According to PET-OMAD-S (machine-learned potential), TiPd7 intermetallic (I4/mmm, #139) (+1.2% biaxial strain in the (100) plane) has a strain energy of 2.420 meV/atom and an average in-plane stress (σxx + σyy)/2 (tensile > 0) of 2.187 GPa. At the MEAM (force field) level, B2 CoAl (Pm-3m) (+1.2% shear strain between [110] and [001]) shows a strain energy of 0.731 meV/atom and a tangential stress of 1.671 GPa. According to DFT-r2SCAN, Pb4SSnTe4 (R-3m, #166) (+1% biaxial strain in the (10-10) plane) has a strain energy of 1.481 meV/atom and an average in-plane stress (σxx + σyy)/2 (tensile > 0) of 0.725 GPa. According to MACE-MPA-0 (machine-learned potential), TiWCoCu intermetallic (Pmmm, #47) (-1% uniaxial strain along [001]) has a strain energy of 0.381 meV/atom and a uniaxial stress (tension positive) of -0.904 GPa.